DFT results

Formula; Space group; System; Theory; Calculated bandgap energy [eV]; observed
monoclinic intermetallic Nb₂Pt; C2/m; -; PBEsol; 0.0; Nb2Pt (P42/mnm): band gap 0 eV (a metal, no gap)
tetragonal intermetallic W₅Mo₃; P4/mmm; (110) slab, thickness t = 4.4 Å; r2SCAN; 0.0; -